Simulation summary

| Formula | Space group | Theory | Result |
|---|---|---|---|
| ThPd5Cu2 | I4/mmm | r2SCAN | mean net atomic charge of Th from Bader analysis 1.81 e; mean net atomic charge of Pd from Bader analysis -0.44 e; mean net atomic charge of Cu from Bader analysis 0.20 e |
| Sr2Ag5Ga2 | P4/mmm, #123 | r2SCAN | mean net atomic charge of Sr from Bader analysis 1.39 e; mean net atomic charge of Ag from Bader analysis -0.52 e; mean net atomic charge of Ga from Bader analysis -0.08 e |
| CaMg4Rh2 | P4_2/mnm, #136 | r2SCAN | mean net atomic charge of Ca from Bader analysis 1.39 e; mean net atomic charge of Mg from Bader analysis 1.37 e; mean net atomic charge of Rh from Bader analysis -3.44 e |
| K2LiIrF6 | Fm-3m, #225 | r2SCAN | mean net atomic charge of K from Bader analysis 0.90 e; mean net atomic charge of Li from Bader analysis 0.93 e; mean net atomic charge of Ir from Bader analysis 1.69 e; mean net atomic charge of F from Bader analysis -0.74 e |
| CsV4Se8O24Cl | I4, #79 | r²SCAN+U | mean net atomic charge of Cs from Bader analysis 0.93 e; mean net atomic charge of V from Bader analysis 2.20 e; mean net atomic charge of Se from Bader analysis 2.11 e; mean net atomic charge of Cl from Bader analysis -0.66 e; mean net atomic charge of O from Bader analysis -1.08 e |
| Rb3AsO3 | P2_13, #198 | r2SCAN | mean net atomic charge of Rb from Bader analysis 0.83 e; mean net atomic charge of As from Bader analysis 1.55 e; mean net atomic charge of O from Bader analysis -1.35 e |
| MgMn2(PO4)2 | Amm2, #38 | r²SCAN+U | mean net atomic charge of Mg from Bader analysis 1.78 e; mean net atomic charge of Mn from Bader analysis 1.60 e; mean net atomic charge of P from Bader analysis 3.86 e; mean net atomic charge of O from Bader analysis -1.59 e |
| Ba3Pu2MoO9 | Pc, #7 | r²SCAN+U | mean net atomic charge of Ba from Bader analysis 1.58 e; mean net atomic charge of Pu from Bader analysis 2.39 e; mean net atomic charge of Mo from Bader analysis 2.34 e; mean net atomic charge of O from Bader analysis -1.32 e |
| La3Ga8Al3 | Immm, #71 | r2SCAN | mean net atomic charge of La from Bader analysis 1.32 e; mean net atomic charge of Ga from Bader analysis -0.63 e; mean net atomic charge of Al from Bader analysis 0.36 e |
| YRhIr2B | P4/mmm, #123 | r2SCAN | mean net atomic charge of Y from Bader analysis 1.80 e; mean net atomic charge of Rh from Bader analysis -0.37 e; mean net atomic charge of Ir from Bader analysis -0.71 e; mean net atomic charge of B from Bader analysis 0.00 e |
| Na2CeCoF8 | P2/m, #10 | r²SCAN+U | mean net atomic charge of Na from Bader analysis 0.91 e; mean net atomic charge of Ce from Bader analysis 2.67 e; mean net atomic charge of Co from Bader analysis 1.57 e; mean net atomic charge of F from Bader analysis -0.76 e |
| TaVFe2Sb2 | Pm | r2SCAN | mean net atomic charge of Ta from Bader analysis 1.15 e; mean net atomic charge of V from Bader analysis 1.01 e; mean net atomic charge of Fe from Bader analysis -0.71 e; mean net atomic charge of Sb from Bader analysis -0.37 e |